(101) face of alpha-cristobalite SiO2 carrying 4.9 hydroxyls per square nanometre as single silanols, C atom (in a molecule with no bond to the surface; bonded to 3 H and O; one of 3 alike) of intact adsorbed Si(nPr)(OMe)3, surface coverage 0.61 nm⁻²
functional: PBEsol ΔSCF on r²SCAN+rVV10 geometries
remark: not checked against measurements
core-level C 1s binding-energy shift (relative to C bonded to 3 H and O in gaseous Si(nPr)(OMe)3, a mean over 3 such atoms): 0.23 eV

hydroxylated (001) surface of monoclinic HfO2 with 7.6 bridging OH groups per nm², C atom (in C5H5Mg; bonded to H, 2 C and Mg; one of 5 alike) of the adsorbed product of the step O-H* + MgCp2 → O-Mg(C5H5)* + CpH, surface coverage 0.95 nm⁻²
functional: r²SCAN ΔSCF on r²SCAN+rVV10 geometries
remark: not checked against measurements; the product may have lower forms
carbon 1s core-electron binding energy shift (ΔCEBE) relative to the C site bonded to H, 2 C and Mg in a free magnesocene molecule: -1.14 eV
initial-state part of the C 1s binding-energy shift relative to C bonded to H, 2 C and Mg in gas-phase MgCp2: -0.19 eV
core-hole screening (final-state) term of the C 1s shift relative to C bonded to H, 2 C and Mg in gaseous bis(cyclopentadienyl)magnesium: -0.95 eV